First-principles data

The reaction O-Hf(NEtMe)3* + H2Se → O-Hf(NEtMe)2(SeH)* + HNEtMe (co-reactant's ligand exchange; following O-H* + Hf(NEtMe)4 → O-Hf(NEtMe)3* + HNEtMe; the grafted Hf is bonded to one O and one OH of the surface) on silanol-terminated SiO2(101) in the α-cristobalite structure, α_OH = 4.9 OH/nm² (single silanols only) (surface supercell of 1.63 nm²) was studied in rev-vdW-DF2//r2SCAN+rVV10 (remark: not checked against measurements; includes a rearrangement after desorption; other bonds change too), where its product desorption energy equals -0.59 eV.
a •N=Si2 center near the Si3N4 interface with polar Al0.25Ga0.75N surfaces (3.3 Å into the amorphous Si3N4 from interface 2, the N face, (000-1), of Al0.25Ga0.75N against Si3N4, total charge 0, reaction: N• + H2 → N-H + H) was studied in HISS + transition-state theory with a kT/h prefactor (remark: one path at one site in one model; the released atom ends up bonded, not free; an end point may not be fully relaxed; more than one step, with one saddle converged; the reactants have a lower arrangement; not checked against measurements), where its order of magnitude, log10(k/s⁻¹), of the forward rate with zero-point vibrational energy correction at 125 °C equals 6.9 and its order of magnitude, log10(k/s⁻¹), of the forward rate with zero-point vibrational energy correction at 400 °C equals 9.6.
A nitrogen-on-aluminum antisite defect in wurtzite AlN (charge 0, atom: Al with 4 N at 1.80 to 1.91 Å, 4.0 Å from the defect) was studied in r²SCAN, where its ground-state q_Bader(Al) equals 2.40 e and its change in Al Bader charge relative to the perfect crystal equals 0.00 e.
An In atom (bonded to 5 O; 3.13 Å from the defect) at interstitial H (charge -1; as a hydroxyl; nearest metals Ga at 2.3 Å, In at 2.6 Å, Zn at 3.0 Å, Ga at 3.1 Å and In at 3.1 Å) in amorphous InGaZnO4 of low density (4.75 g/cm³) was studied in r²SCAN (remark: not checked against measurements; a learned potential made the glass; metals trap two of the electrons, and in HSE06 such forms are almost never as stable as charge +1; without the cell's charged background, about 0.2 eV higher per unit of positive charge; with the core hole its sign may differ), where its initial-state contribution to the In 1s binding energy shift from the average over In atoms in the defect-free film equals -0.14 eV and its defect-induced initial-state shift in the In 1s binding energy of the same atom equals -0.18 eV.
A carbon dopant on a beryllium site in wurtzite BeO (space group P6_3mc, No. 186) (under the most favourable growth conditions for the dopant, Δμ_C = 0 eV and Δμ_Be = -3.79 eV relative to the elemental phases) was studied in r2SCAN with HSE06 band edges (remark: an unsure finite-size correction; not checked against measurements), where its defect formation energy at the valence band maximum (q = -3) equals 25.70 eV and its defect formation energy at the valence band maximum (q = -4) equals 33.71 eV.
The recoil ejection of SiCl from the surface of chlorine-modified silicon (100) (starting surface: clean, p(2×2) asymmetric dimers, amount added: 6.8 atoms/nm²) (1.18 nm² cell, 0 K, one simulation of a 9.526 eV kick along the outward normal to the whole SiCl unit, which is anchored by 3 Si-Si bonds and whose Si sits 1.94 Å below the top atom) was studied in r2SCAN molecular dynamics, where its force on SiCl at 120.14 fs (positive back toward the surface) equals 0.69 eV/Å and its force on SiCl at 153.33 fs (positive back toward the surface) equals 0.34 eV/Å.
The reaction HfCp(NMe2)3 → C11H22HfN3* + H* (by C-H scission; HfCp(NMe2)3 = (cyclopentadienyl)tris(dimethylamido)hafnium) at a full inhibitor layer of diethyl sulfide (bound by Et2S → C4H9S* + ½ H2; 2.7 per nm²), less one molecule per cell, on bare Cu(111) surface (supercell area of 1.48 nm²) was studied in r2SCAN+rVV10 (remark: an unconfirmed saddle), where its TS bond length of the reacting C–H pair equals 2.01 Å, its TS bond length of the reacting H–Cu pair equals 1.78 Å and its TS bond length of the reacting C–Cu pair equals 3.03 Å.
Within transition-state theory on optB88-vdW//r2SCAN+rVV10, the reaction Ru(tmm)(CO)3 → Ru(tmm)(CO)2* + CO (Ru(tmm)(CO)3 = tricarbonyl(trimethylenemethane)ruthenium) at a full inhibitor layer of bis(dimethylamino)dimethylsilane (bound by SiMe2(NMe2)2 + H* → SiC4H12N* + C2H7N; 2.0 per nm²) on β-Si3N4(0001) surface with OH and NH densities of 6.0 and 6.0 nm⁻², respectively (surface cell area 1.50 nm², p = 10 Pa) (remark: not checked against measurements; from a constrained structure, not a true saddle; the slab has a lower form; with estimated vibrations) is found to have a log10 of the forward rate constant from the adsorbed state (s⁻¹) at 250 °C of -21.8.
A Zn atom (bonded to 4 O at 1.92 to 2.24 Å) in amorphous In-Ga-Zn oxide (In:Ga:Zn = 2:3:1) (defect-free, quenched sample 2) was studied in HSE06 on r2SCAN geometries (remark: such values missed their lab check; a learned potential made the glass), where its ⁶⁷Zn quadrupole coupling C_Q (eQV_zz/h) equals 29.3 MHz.
The reaction P(SiH3)3(g) + Cl* → P(SiH3)2* + SiH3Cl(g) (exchange with a surface group; the two bonds swap partners) at a surface Ge atom next to Ge on (2×1) phase of Cl-covered Si(001) (surface supercell of 2.36 nm²) was studied in transition-state theory on ωB97M-V//r2SCAN+rVV10 with a CCSD(T) cluster correction (remark: not checked against measurements), where its log10 of the rate constant in s⁻¹ from the adsorbed state at 800 °C equals 5.3 and its log10 of the rate constant in s⁻¹ from the adsorbed state at 1000 °C equals 5.9.
cation–anion codoped Pca2₁ ZrO2 (Ta on 3.12% of cation sites, N on 1.56% of anion sites) (0 GPa, Zr31TaO63N quasirandom supercell, single configuration, single domain, 1-axis on the long axis, 3-axis on the polarization vector as defined from cubic fluorite) was studied in LDA (remark: not checked against measurements), where its elastic stiffness constant C11 equals 405 GPa, its elastic stiffness constant C22 equals 396 GPa, its elastic stiffness constant C33 equals 379 GPa, its elastic stiffness constant C23 equals 135 GPa, its elastic stiffness constant C13 equals 129 GPa and its elastic stiffness constant C12 equals 166 GPa.
Within r²SCAN, MoSi2 (space group I4/mmm, No. 139) (C11b, [100](010) shear, all other σ_ij = 0) is found to have a shear stress based on instantaneous area at a shear strain γ of 1.4% of 2.85 GPa, a shear stress based on instantaneous area at a shear strain γ of 3.5% of 7.09 GPa, a shear stress based on instantaneous area at a shear strain γ of 7% of 13.9 GPa, a shear stress based on instantaneous area at a shear strain γ of 10.5% of 20.2 GPa and a shear stress based on instantaneous area at a shear strain γ of 14% of 25.5 GPa.
Within r²SCAN, a Ga atom (bonded to 4 O; 3.71 Å from the defect) at interstitial H (charge -1; as a hydroxyl; nearest metals In at 2.6 Å, Ga at 2.6 Å, In at 2.6 Å, Ga at 2.9 Å and Ga at 3.3 Å) in amorphous In-Ga-Zn-O (In:Ga:Zn = 1:2:1) (remark: such values missed their lab check; a learned potential made the glass; metals trap two of the electrons, and in HSE06 such forms are almost never as stable as charge +1; includes a lasting rearrangement of the glass) is found to have a C_Q(⁷¹Ga) of -16.5 MHz and a η_Q of 0.51.
Within r2SCAN+rVV10, the reaction Al-O + CH3OH → Al-OCH3 + H-O of one molecule with one Al-O bond in Al2O3 in non-crystalline form (single 2.08 Å bond screened for a low-energy TS, first shell of attacked Al: 5 O, of leaving O: 3 Al at 88° and 125° to the bond, molecule at the site but not yet reacted) (remark: a learned potential made the glass; other bonds change too) is found to have an internuclear distance r between the attacked aluminum and the leaving oxygen of 2.42 Å, an interatomic distance from the attacked Al center to the O of the reacting molecule of 2.11 Å, a distance between the O of the molecule and the transferred H of 1.01 Å and a distance between the leaving O and the transferred H of 1.61 Å.
a pair of neutral P and Nb atoms in vacuum (lowest state found, referenced to the free atoms) was studied in scalar-relativistic PBE0 (remark: not checked against measurements), where its interaction energy at a separation of 0.5 Å equals 1172.1 eV, its interaction energy at a separation of 0.6 Å equals 665.1 eV, its interaction energy at a separation of 0.7 Å equals 410.4 eV, its interaction energy at a separation of 0.8 Å equals 264.7 eV, its interaction energy at a separation of 0.9 Å equals 171.5 eV and its interaction energy at a separation of 1 Å equals 110.1 eV.
Within r²SCAN, InAs (space group F-43m, No. 216) (tensile axis ∥ [100], all other σ_ij = 0) is found to have a length of the most stretched In–As bond at 27.5% tensile strain of 2.806 Å, a length of the most stretched In–As bond at 30% tensile strain of 2.823 Å, a length of the most stretched In–As bond at 32.5% tensile strain of 2.840 Å, a length of the most stretched In–As bond at 35% tensile strain of 2.856 Å and a length of the most stretched In–As bond at 37.5% tensile strain of 2.861 Å.
Within r2SCAN-D4//ωB97X-D3(BJ), the gas-phase ion-pair formation e⁻ + CF3OCF=CF2 → CF3OCFCF⁺ + F⁻ + e⁻ (parent molecule: perfluoro(methyl vinyl ether)) (remark: not checked against measurements; a ground state's spin is unsure) is found to have a thermochemical threshold at 0 K of 11.25 eV.
Within HSE06 on r2SCAN geometries, an O atom (bonded to 2 In and 1 Ga; 3.42 Å from the defect) at an O vacancy (charge +2; the missing O was bonded to 2 In and 1 Ga; nearest metals In at 2.2 Å, In at 2.2 Å, Ga at 2.3 Å, Ga at 3.5 Å and Ga at 3.5 Å) in amorphous ternary oxide containing indium and gallium in a mole ratio of 1 to 1 (remark: such values missed their lab check; a learned potential made the glass) is found to have a ¹⁷O quadrupole coupling C_Q (eQV_zz/h) of 5.88 MHz.
CH3CH2CH2 adsorbed on NiSi(111) exposing both Ni and Si atoms was studied in r2SCAN+rVV10//rev-vdW-DF2 (remark: the same calculation in rev-vdW-DF2 missed its lab check), where its energy of formation from CH4(g) and H2(g) equals 0.80 eV.
Within r²SCAN, a Zn atom (bonded to 5 O; 3.21 Å from the defect) at interstitial H (charge +1; as a hydroxyl; nearest metals Zn at 2.6 Å, In at 2.8 Å, Zn at 2.8 Å, In at 2.9 Å and Ga at 3.0 Å) in amorphous In-Ga-Zn oxide (In:Ga:Zn = 5:1:3) (remark: not checked against measurements; a learned potential made the glass; includes a lasting rearrangement of the glass; without the cell's charged background, about 0.2 eV higher per unit of positive charge; with the core hole its sign may differ) is found to have an initial-state contribution to the Zn 1s binding energy shift from the average over Zn atoms in the defect-free film of -0.45 eV and a defect-induced initial-state shift in the Zn 1s binding energy of the same atom of -0.03 eV.
the breaking of the Si-Ge bond in a cluster model of SiGe, SiH2(OH)-Ge(GeH3)3, on reaction with F⁻ in the aqueous phase (with 3 extra explicit water molecules and 1 M etchant, via an associative route) was studied in r2SCAN-D4/SMD//B3LYP-D4 (remark: this method missed its lab check; the change with temperature is unreliable; ωB97M-V's barriers for Ge and SiGe are far above those from measured etch rates), where its log10 of the per-bond transition state theory rate in s⁻¹ at 80 °C in 1 M etchant equals 4.6.
Within r²SCAN, wurtzite GaN containing 33.3 at.% scandium relative to total cations ((0001) growth plane, +3% biaxial strain, disorder represented by a single quasi-random Ga32Sc16N48 supercell) (remark: not checked against measurements) is found to have a low-frequency dielectric constant for E ⊥ c, clamped cell of 11.55 and a c-axis static dielectric constant, strain-clamped of 15.78.
Within HSE06, substitutional gold in alpha-Ge (remark: an unsure finite-size correction; this method missed its lab check on levels) is found to have a zero-phonon energy for electron capture at a centre of charge 0 of 0.43 eV.
an isolated pair of neutral Cu and Hg atoms (lowest electronic state found, relative to the separate atoms) was studied in scalar-relativistic PBE0 (remark: not checked against measurements), where its interaction energy at a separation of 1.4 Å equals 31.79 eV, its interaction energy at a separation of 1.5 Å equals 20.20 eV, its interaction energy at a separation of 1.6 Å equals 12.70 eV, its interaction energy at a separation of 1.8 Å equals 4.694 eV, its interaction energy at a separation of 2 Å equals 1.401 eV and its interaction energy at a separation of 2.2 Å equals 0.125 eV.